According to DFT-PBE, tin antimonide (SnSb) in No. 187 has a formation energy from the elements of 0.13 eV per atom.